DFT results

Calculations on an ordered monolayer of the carboxylic acid C13H23F3O2 (R-COOH → RCOO* + ½ H2, R = 12,12,12-trifluorododecyl) on bare Al(111) (4.84 molecules per nm², 1 per cell) with rev-vdW-DF2 (remark: not checked against measurements; a thicker slab binds a little more weakly) yield a reaction energy per molecule relative to the uncoated surface and gas-phase molecules (negative = favorable) of -2.71 eV and an area-normalized reaction energy with respect to the uncoated substrate and the vapor (negative values favorable) of -13.1 eV/nm².